With transition-state theory on RPBE//r2SCAN+rVV10, we obtain for the reaction CH3* + H* → CH4(g) (recombinative desorption) at two neighbouring rebonded atoms at a step's foot (Si-CH3 and Si-H) on otherwise Cl-terminated Si(001)-(2×1) with rebonded SB steps (4.73 nm² supercell) (remark: r2SCAN+rVV10 missed its lab check on barriers; a state with two lone dangling bonds may have a lower, spin-polarized form) a log10 of the rate constant in s⁻¹ at 400 °C of -7.2, a log10 of the rate constant in s⁻¹ at 600 °C of -2.5, a log10 of the rate constant in s⁻¹ at 800 °C of 0.5 and a log10 of the rate constant in s⁻¹ at 1000 °C of 2.5.
Calculations on the reaction O-H* + (O)2WCl3* → (O)3WCl2* + HCl (later ligand exchange; following O-H* + WCl5 → O-WCl4* + HCl and then O-H* + O-WCl4* → (O)2WCl3* + HCl; the grafted W is bonded to two O of the surface) on amorphous SiO2 with 4.1 OH per nm² (1.45 nm² cell) with transition-state theory on RPBE//r2SCAN+rVV10 (remark: r2SCAN+rVV10 missed its lab check on barriers; may be largely strain; one patch of a glass that a learned potential made) yield a log10 of the rate constant in s⁻¹ at 100 °C of -4.6, a log10 of the rate constant in s⁻¹ at 200 °C of -1.0, a log10 of the rate constant in s⁻¹ at 300 °C of 1.3 and a log10 of the rate constant in s⁻¹ at 400 °C of 2.9.
Calculations on the etch step (*Si)2(*SiH)GeF + HF(g) + H2O(g) → (*Si)(*SiH)GeF2 + *SiH + H2O(g) (HF breaking the Ge-Si back bond, with H2O as the proton's relay) on Si$_{0.5}$Ge$_{0.5}$(100)-(2×1) with its dimer atoms each bearing one H (Ge site with initial d(Ge–F) = 1.76 Å and d(Ge–Si) = 2.40, 2.41, 2.45 Å, 1.22 nm² supercell) with transition-state theory on HSE06-D3(BJ)//r2SCAN+rVV10 (remark: r2SCAN+rVV10 missed its lab check on barriers; one random arrangement of the alloy; other bonds change too) yield a log10 k$_{ads}$→TS (s⁻¹) at 25 °C, adsorbed state as reactant of -19.6, a log10 k$_{ads}$→TS (s⁻¹) at 250 °C, adsorbed state as reactant of -6.2 and a log10 k$_{ads}$→TS (s⁻¹) at 600 °C, adsorbed state as reactant of 0.9.